Calculated properties

RuMnTc3V3 (R3m), (01-12) slab | r2SCAN+rVV10 | surface energy 3.57 J/m²
NiFeY3 (C2/m) | DFT (r2SCAN) | shear modulus 21 GPa | Young's modulus 55 GPa
TaScO3S (P-1) | r2SCAN+rVV10 | theoretical least direct gap 2.38 eV
Rh2Sc2FeCu3O9 (P-6m2) | r2SCAN+U | volume 12.0 Å³ per atom
Ni3GeO5 (P2_1/c) | r2SCAN+U | formation energy -1.47 eV per atom
Cd2Cu3O5 (Cmmm) | r2SCAN+U | volume 11.6 Å³ per atom
NiHgO2 (R-3m), (01-12) slab | r2SCAN+U | surface energy 0.51 J/m²
CrNi2Ir (P42/mmc) | DFT (r2SCAN) | largest atomic moment 2.57 μB | magnetisation 0.34 T | size of the spin polarisation at Fermi level 71 % | lead of parallel spins over the best other order 20 meV per magnetic atom